DFT results

compound; space group; system; method; remark; result
Ba4PdZn3; Pmm2, No. 25; -; r2SCAN+SOC; -; average DOS within approximately ±0.4 eV of the Fermi level 0.827 states/eV per atom
Ti2GeN; P6_3/mmc, No. 194; -; r2SCAN; -; average DOS within approximately ±0.4 eV of the Fermi level 0.524 states/eV per atom
Cu3AsSe4; P-43m; Br substituting for Se, 1 in 16; LDA; -; average DOS within approximately ±0.4 eV of the Fermi level 0.477 states/eV per atom
AuSnSb2; I-42d; neutral O interstitial, 32-atom cell; r2SCAN; -; average DOS within approximately ±0.4 eV of the Fermi level 0.396 states/eV per atom
Y7Ga3N2; P2/m, No. 10; mercury-for-gallium substitution (HgGa) (12-fold site), 1 in 6; PBEsol; -; average DOS within approximately ±0.4 eV of the Fermi level 0.519 states/eV per atom
Zr3Ti4NiSi8; Pm, No. 6; -; LDA; doubtful: the average over energy may be far from the value at the Fermi level itself, and can even change the other way; average DOS within approximately ±0.4 eV of the Fermi level 0.496 states/eV per atom
BaRh3B2; P6/mmm, No. 191; nickel-for-rhodium substitution (NiRh), 1 in 18; vdW-DF2; -; average DOS within approximately ±0.4 eV of the Fermi level 0.357 states/eV per atom
Sc2FeSiGe; C2/m, No. 12; -; PBEsol; -; "average DOS within approximately ±0.4 eV of the Fermi level 0.674 states/eV per atom; modulus of rigidity (Hill average) 75.64 GPa; polycrystalline Young's modulus (Hill) 188.6 GPa; Poisson's ratio νH in the Hill approximation 0.246; vL (polycrystal) 6.651 km/s; transverse elastic wave velocity in the polycrystal 3.858 km/s"
MnPd2Sn; Fm-3m; Ga substituting for Sn, 1 in 8; optPBE-vdW; -; "average DOS within approximately ±0.4 eV of the Fermi level 0.499 states/eV per atom; spin polarization near EF -23.52 %; net spin magnetisation per cell 32.76 μ_B; largest local magnetic moment (spin contribution) 3.892 μ_B"
Ni2Sn2Sb; P-1, No. 2; bismuth-for-antimony substitution (BiSb), 1 in 6; HISS; -; average DOS within approximately ±0.4 eV of the Fermi level 0.304 states/eV per atom
Pa3P4; I-43d, No. 220; arsenic-for-phosphorus substitution (AsP), 1 in 16; r2SCAN; -; average DOS within approximately ±0.4 eV of the Fermi level 1.347 states/eV per atom
MnFe6Ga; P-6m2, No. 187; -; WC; doubtful; "average DOS within approximately ±0.4 eV of the Fermi level 1.024 states/eV per atom; spin polarization near EF 1.10 %; largest local magnetic moment (spin contribution) 2.447 μ_B"
Eu2NiCuAl4; Pm, No. 6; -; r2SCAN; -; "average DOS within approximately ±0.4 eV of the Fermi level 1.753 states/eV per atom; spin polarization near EF 75.10 %; largest local magnetic moment (spin contribution) 6.858 μ_B"
Au2CuIn2Sn; P-4m2, No. 115; lead-for-indium substitution (PbIn) (4-fold site), 1 in 8; optB86b-vdW; -; average DOS within approximately ±0.4 eV of the Fermi level 0.380 states/eV per atom
Ca3Zn8In3; C2/m, No. 12; cadmium-for-indium substitution (CdIn) (8-fold site), 1 in 6; r2SCAN; -; average DOS within approximately ±0.4 eV of the Fermi level 0.360 states/eV per atom
Rh3CuAl2; P4/mmm, No. 123; -; HSE06; -; average DOS within approximately ±0.4 eV of the Fermi level 0.333 states/eV per atom
Ti6In2N; P4/mmm; Sn substituting for Ti (14-fold site), 16.7% Sn; BLYP; -; average DOS within approximately ±0.4 eV of the Fermi level 1.207 states/eV per atom
Ag5Al7; Pm; Au substituting for Ag (site 1 of 4), 1 in 10; GAM; doubtful: it relaxed to a cell whose proportions differ from the given one's by over 8%; average DOS within approximately ±0.4 eV of the Fermi level 0.351 states/eV per atom
Sc5Sb4Se; Immm, No. 71; neutral antimony on the scandium site (SbSc) (site 2 of 3), 30-atom cell; PBEsol; -; average DOS within approximately ±0.4 eV of the Fermi level 0.286 states/eV per atom
Pd3Al; P4/mbm; Ga substituting for Al, 1 in 8; HSE06; -; average DOS within approximately ±0.4 eV of the Fermi level 0.323 states/eV per atom
HfZrSnS2Te3Se; Cm, No. 8; -; rVV10; -; "average DOS within approximately ±0.4 eV of the Fermi level 0.374 states/eV per atom; modulus of rigidity (Hill average) 10.21 GPa; polycrystalline Young's modulus (Hill) 26.94 GPa; frequency of the highest optical mode at Γ in the computed cell 307.8 1/cm; excess enthalpy over a mechanical mixture of P1 HfZr2S2Te3Se and P1 HfSn2S2Te3Se -19.58 meV/atom; Poisson's ratio νH in the Hill approximation 0.319"
Sc3Zr; C2/m, No. 12; titanium-for-scandium substitution (TiSc) (site 1 of 3), 1 in 24; HSE06; -; average DOS within approximately ±0.4 eV of the Fermi level 1.144 states/eV per atom
MoNi2Si3; R3m, No. 160; antimony-for-silicon substitution (SbSi) (site 2 of 3), 1 in 12; r2SCAN; -; average DOS within approximately ±0.4 eV of the Fermi level 0.479 states/eV per atom
4H-Ag; P63/mmc; Sb substituting for Ag (site 1 of 2), 1 in 36; r2SCAN+SOC; -; average DOS within approximately ±0.4 eV of the Fermi level 0.274 states/eV per atom